Calculated properties

According to r2SCAN meta-GGA, tetragonal FeYSi (space group P4/nmm) (elements: metals) has a lowest energy change on exchanging the positions of two dissimilar atoms of 1.75 eV.

According to r2SCAN meta-GGA, Ca2Ag2InV3O12 (space group Cc) (elements: metals) has a lowest energy change on exchanging the positions of two dissimilar atoms of 0.06 eV.